Simulation summary

Within r2SCAN+rVV10, monoclinic Mg3V2O6 (magnesium vanadium oxide) [No. 12] is found to have a magnetization M of 0.00 Bohr magnetons per atom. tetragonal intermetallic CaPt2Cd [No. 139] was studied in DFT (r2SCAN), where its compression modulus equals 114 GPa. tetragonal LaCo2As2 (lanthanum cobalt arsenide) [No. 139] was studied in DFT (r2SCAN), where its rigidity modulus equals 55 GPa and its modulus of elasticity in tension equals 140 GPa. hexagonal RbNdBeO3 (rubidium neodymium beryllium oxide) [No. 194] (compare: mixture) was studied in DFT-LDA (remark: 4f levels left out), where its DFT-LDA atomic volume equals 15.08 Å³/atom and its LDA-calculated formation enthalpy ΔHf at 0 K equals -2.819 eV/atom. tetragonal ClO4Rb [No. 121] was studied in rev-vdW-DF2, where its calculated electronic band gap equals 5.34 eV. Within DFT (PBE), cubic intermetallic KRhHg3 [No. 221] is found to have a magnetization M of 0.00 Bohr magnetons per atom. Within r2SCAN+rVV10, B4 MgSe is found to have a cell volume per atom of 26.1 Å³/atom. trigonal NaTi2Se3 (sodium titanium selenide) [No. 164] (double counting: fixed, kelvin: 600) was studied in PBEsol+DMFT at 600 K with a fixed double counting, where its magnetic-ion share of the DMFT DOS at the gap edge where that share is smaller (0 if gapless or if a wide band sets the gap) equals 0.0 %. trigonal KRhTe2 (potassium rhodium telluride) [No. 164] was studied in DFT (r2SCAN), where its enthalpy of formation equals -0.76 eV/atom. orthorhombic BrClHg [No. 36] was studied in DFT (r2SCAN), where its ε_elec from r2SCAN equals 3.78. Within hybrid DFT (HSE06), orthorhombic CdCs2GeI6 [No. 38] is found to have a calculated minimum direct band gap of 1.92 eV. orthorhombic EuYAl2O6 (europium yttrium aluminum oxide) [No. 26] was studied in DFT (PBE), where its cell volume per atom equals 10.6 Å³/atom.